{"formula": "SrCu2Sn2", "sg": "C2/m", "xc": "r2SCAN+rVV10", "density [g/cm³]": 6.83, "energy above competing phases [meV/atom]": 0, "cohesive energy [eV/atom]": 3.82, "states at Fermi level [per eV per atom]": 0.37}
{"formula": "TaRu", "sg": "P4/mmm", "xc": "r2SCAN meta-GGA", "density [g/cm³]": 14.91, "energy above competing phases [meV/atom]": 77, "cohesive energy [eV/atom]": 7.45, "states at Fermi level [per eV per atom]": 0.92, "experiment": "density 14.83 g/cm³ (L1_0)"}
{"formula": "Nb2PdIn", "sg": "Fm-3m", "xc": "r2SCAN meta-GGA", "density [g/cm³]": 9.32, "energy above competing phases [meV/atom]": 437, "cohesive energy [eV/atom]": 4.72, "states at Fermi level [per eV per atom]": 1.16}
{"formula": "Nb5Pt", "sg": "Cmmm", "xc": "r2SCAN meta-GGA", "density [g/cm³]": 10.47, "energy above competing phases [meV/atom]": 62, "cohesive energy [eV/atom]": 6.55, "states at Fermi level [per eV per atom]": 0.74}
{"formula": "Pd6S", "sg": "P-31c", "xc": "r2SCAN meta-GGA", "density [g/cm³]": 10.38, "energy above competing phases [meV/atom]": 4, "cohesive energy [eV/atom]": 4.09, "states at Fermi level [per eV per atom]": 0.57}
{"formula": "Hf3Pd2In3", "sg": "P-62m", "xc": "r2SCAN meta-GGA", "density [g/cm³]": 11.33, "energy above competing phases [meV/atom]": 15, "cohesive energy [eV/atom]": 4.82, "states at Fermi level [per eV per atom]": 0.58}
{"formula": "DyZrSb", "sg": "I4/mmm", "xc": "r2SCAN meta-GGA", "density [g/cm³]": 8.24, "energy above competing phases [meV/atom]": -10, "states at Fermi level [per eV per atom]": 0.91}
{"formula": "CuCdVO4", "sg": "Cmcm", "xc": "r2SCAN+rVV10", "density [g/cm³]": 5.61, "energy above competing phases [meV/atom]": 25, "cohesive energy [eV/atom]": 4.93}
{"formula": "Y5Ru2", "sg": "C2/c", "xc": "r2SCAN meta-GGA", "density [g/cm³]": 5.88, "energy above competing phases [meV/atom]": -6, "cohesive energy [eV/atom]": 5.07, "states at Fermi level [per eV per atom]": 0.78}
{"formula": "HgIn4Te3", "sg": "P2/c", "xc": "r2SCAN+rVV10", "density [g/cm³]": 7.40, "energy above competing phases [meV/atom]": 42, "cohesive energy [eV/atom]": 2.65, "states at Fermi level [per eV per atom]": 0.31}
{"formula": "Sr2CaRh", "sg": "Cmcm", "xc": "r2SCAN meta-GGA", "density [g/cm³]": 3.75, "energy above competing phases [meV/atom]": 36, "cohesive energy [eV/atom]": 2.98, "states at Fermi level [per eV per atom]": 0.61}
{"formula": "chalcostibite-type CuSbSe2", "xc": "r2SCAN+rVV10", "density [g/cm³]": 6.06, "energy above competing phases [meV/atom]": -8, "cohesive energy [eV/atom]": 3.33}